Within r2SCAN, calcium ferrite-type magnesium aluminium oxide (Pnma) is found to have a density of 3.95 g/cm³, an energy above competing phases of 90 meV/atom and a cohesive energy of 6.06 eV/atom. In the lab, MgAl2O4 (Fd-3m) shows a cohesive energy of 6.101 eV per atom. In the lab, MgAl2O4 (spinel, Fd-3m) shows a density of 3.58 g/cm³ (transparent ceramic). VPdGe (Pnma) was studied in r2SCAN, where its lead of parallel spins over the best other order equals -174 meV per magnetic atom. Within PBEsol, MnRu3Si4 (R3) (remark: the magnetic order is undecided) is found to have a largest atomic moment of 0.66 μB, a magnetisation of 0.08 T, a size of the spin polarisation at Fermi level of 30 % and a lead of parallel spins over the best other order of 0.0 meV per magnetic atom. A (110)-oriented surface of NaCo3Ru4O12 (Im-3) was studied in r2SCAN, where its surface energy equals 1.53 J/m². Within r2SCAN, ScAlTiO5 (P21/c) is found to have a density of 4.02 g/cm³, an energy above competing phases of 128 meV/atom and a cohesive energy of 6.67 eV/atom. Within HSE06, NaBaTaReO6 (P42/mmc) is found to have a Young's modulus in HSE06 of 291 GPa, a shear modulus in HSE06 of 115 GPa and a bulk modulus of 204 GPa. Within r2SCAN, V2O5 (divanadium pentoxide) (Imm2) (element: Li) is found to have a mean binding energy of Li in the voids of 3.03 eV, a mean voltage on filling with Li of 3.03 V, a swelling on filling with Li of 16.2 %, a Li atoms taken up per formula unit of 1 and an energy above rivals once filled with Li of 57 meV per atom. Within r2SCAN, L12 Co3Pt is found to have a bulk modulus of 207 GPa. Within r2SCAN, Li7O2 (Pmmn) is found to have a density of 1.15 g/cm³, an energy above competing phases of 53 meV/atom, a cohesive energy of 3.13 eV/atom and a states at Fermi level of 0.14 per eV per atom. Within r2SCAN, Sc6Ga2N (Fm-3m) is found to have a volume of 18.8 Å³ per atom. Within r2SCAN+rVV10, a (0001)-oriented surface of Tl2Cd3Te4 (P-3m1) is found to have a surface energy of 0.30 J/m². Mo7Si3 (I-4m2) was studied in r2SCAN, where its magnetic moment equals 0.00 μB per atom. A (10-17)-oriented surface of ordered Hf0.5Ti0.5Mn2 (R3m) was studied in r2SCAN, where its surface energy equals 2.32 J/m². Sr2Lu2O5 (R-3m) (no spin) was studied in r2SCAN, where its volume equals 14.6 Å³ per atom. Mn3FeNiSi5 (P212121) was studied in r2SCAN, where its magnetic moment equals 0.00 μB per atom. Hf2Nb2Fe4Ge3Si4 (I4/mmm) was studied in r2SCAN, where its shear modulus equals 104 GPa and its Young's modulus equals 259 GPa. Within r2SCAN, YCo4Al (Cmmm) is found to have a volume of 14.6 Å³ per atom. Pd2O(SO4) (P2/m) was studied in r2SCAN+rVV10, where its volume equals 12.4 Å³ per atom. TlAgS2 (I-4m2) was studied in HSE06, where its computed least direct gap equals 0.12 eV and its computed band gap with spin-orbit coupling equals 0.09 eV. As measured, TlAgS2 (phase not stated) has a band gap of 1.1 eV. Rh4SbTe3 (Pm) was studied in r2SCAN, where its volume equals 20.6 Å³ per atom. Within HSE06, Cs6LiTl5Sn7 (P1) is found to have a computed band gap of 1.19 eV. NiPtS2 (P41) was studied in PET-MAD, harmonic, on a structure that the potential relaxed and DFT didn't, where its lowest optical phonon at Γ (negative if imaginary) by a learned potential equals 47 cm⁻¹, its highest phonon at Γ without the LO shift by a learned potential equals 453 cm⁻¹, its lowest phonon among the waves that double the cell (negative if imaginary) by a learned potential equals 28 cm⁻¹, its most imaginary phonon (negative, or 0 if there is none) by a learned potential equals 0 cm⁻¹, its top of the phonon spectrum by a learned potential equals 453 cm⁻¹ and its mean phonon frequency by a learned potential equals 260 cm⁻¹. Within r2SCANh, Ca4VO5 (R-3m) is found to have a magnetic moment of 0.00 μB per atom. Within r2SCAN+rVV10, ScCrTaO7 (C2/m) is found to have a volume of 14.1 Å³ per atom.